Calculated properties

According to PBE with spin-orbit coupling in second variation, L10 NiFe has an orbital moment of the most magnetic atom in PBE of 0.048 μB.

According to PBE with spin-orbit coupling in second variation, cubic double perovskite MnSr$_{2}$TeO$_{6}$ has an orbital moment of the most magnetic atom in PBE of 0.001 μB.

At the PBE with spin-orbit coupling in second variation level, chromium trichloride (P6$_{3}$/mcm, no. 193) shows an orbital moment of the most magnetic atom in PBE of -0.021 μB.

At the PBE with spin-orbit coupling in second variation level, NaMn2As2 (I4/mmm) shows an orbital moment of the most magnetic atom in PBE of 0.023 μB.

According to PBE with spin-orbit coupling in second variation, RhMn$_{4}$ (I4/m, no. 87) has an orbital moment of the most magnetic atom in PBE of 0.019 μB.